DFT results

compound, case, theory, smallest-magnitude principal value of the ¹³C hyperfine tensor [MHz], intermediate-magnitude principal value of the ¹³C hyperfine tensor [MHz], ¹³C hyperfine principal value Azz (largest in magnitude) [MHz], core-polarization contribution to the ¹³C isotropic hyperfine coupling constant [MHz]
diamond (carbon), "Ni_C defect, charge +1, spin 1/2, about C2v symmetry, nucleus: C with 4 C at 1.47 to 1.55 Å, 2.59 Å from the atom with the most spin, mean of 2 alike", hybrid DFT (HSE06), -1.21, -7.60, -8.22, -0.26